Simulation summary

crystal & system & theory & remark & result \\
\hline
Pb-substituted perovskite CaTiO3 (4 Pb on Ca sites per 8 formula units) & one SQS realization, zero-stress geometry, s.g. P42mc & HSE06 on r²SCAN+rVV10 geometries & not checked against measurements; functionals give different forms of the perovskite cell; one mode may be slightly unstable & calculated energy gap 3.27 eV \\
Ge-doped polar orthorhombic Hf0.75Zr0.25O2 (Pca2₁) with Ge on 6.25% of cation sites & unstressed, one Hf23Zr7Ge2O64 SQS, +P to −P along the lowest unconstrained path located, 32 f.u. switched & HSE06 on r²SCAN+rVV10 geometries & - & calculated energy gap (at the transition state) 5.82 eV \\
layered hexagonal AlN co-doped with 8.33 cat% Ca and 8.33 cat% Zr, held flat & epitaxially strained to the (0001) plane of the wurtzite phase at -1% biaxial strain, single Al40Ca4Zr4N48 SQS & DFT (LDA) & the same calculation in HSE06 missed its lab check & calculated energy gap (counting any defect levels) 1.52 eV \\
polar orthorhombic (Pca21) ZrO2 with Zn on 3.12% of the cation sites and Mo on 3.12% of the cation sites & stress-free, one quasi-random Zr30ZnMoO64 cell, uniform polarization reversal through the tetragonal structure & HSE06 on r²SCAN+rVV10 geometries & - & calculated energy gap (at the transition state) 3.50 eV \\
Ge-doped wurtzite ZnO with Ge on 2.08% of cation sites and charge-compensating vacancies on 2.08% of cation sites & zero stress, one Zn46GeO48 SQS supercell, coherent switching path through the planar layered-hexagonal structure & HSE06 on r²SCAN+rVV10 geometries & - & calculated energy gap (at the transition state) 2.43 eV \\
Sn-doped polar orthorhombic Hf0.5Zr0.5O2 (Pca2₁) with Sn on 6.25% of cation sites & epitaxially strained to the (111) plane of the polar phase at +2% biaxial strain, in its own lowest-energy orientation, single Hf15Zr15Sn2O64 SQS & HSE06 on r²SCAN+rVV10 geometries & not checked against measurements & calculated energy gap (counting any defect levels) 5.43 eV \\
Hf0.5Zr0.5O2:(Y,W) in the polar Pca2₁ phase, on 6.25% and 3.12% of cation sites respectively & unstressed, one Zr15Hf14Y2WO64 SQS, +P to −P along the lowest unconstrained path located, 32 f.u. switched & HSE06 on r²SCAN+rVV10 geometries & the saddle is unconfirmed & calculated energy gap (at the transition state) 4.50 eV \\
B3-type AlN with cation-site occupancies of 4.17% B and 4.17% Y & fully relaxed, single Al44B2Y2N48 SQS & HSE06 on r²SCAN+rVV10 geometries & this method missed its lab check & calculated energy gap (counting any defect levels) 4.18 eV \\
rock salt-type AlN:Li,Ta (4.17% Li, 4.17% Ta, relative to all cations) & fully relaxed, single Al44Li2Ta2N48 SQS & HSE06 on r²SCAN+rVV10 geometries & this method missed its lab check & calculated energy gap (counting any defect levels) 3.01 eV \\
a bilayer of MoSSe (S-Mo-Se from the bottom) on MoSSe (Se-Mo-S from the bottom) in AbA BcB stacking & under a vertical pressure of 2 GPa, sites lettered from the bottom, anions in capitals & HSE06 on r²SCAN+rVV10 geometries & not checked against measurements & calculated energy gap 1.20 eV \\
TiO2:V (anatase, 4 V in place of Ti plus 1 vacant Ti site per 16 f.u.) & minimum-energy configuration among those examined, symmetry C2, at zero applied stress & r²SCAN+rVV10 & not checked against measurements & calculated energy gap 2.13 eV \\
polar orthorhombic (Pca21) Hf0.5Zr0.5O2 with Sr on 3.12% of the cation sites and compensating vacancies on 1.56% of the O sites & clamped to the polar phase's (001) plane at 0% biaxial strain, in its own lowest orientation, one quasi-random Zr16Hf15SrO63 cell & HSE06 on r²SCAN+rVV10 geometries & not checked against measurements & calculated energy gap (counting any defect levels) 5.16 eV \\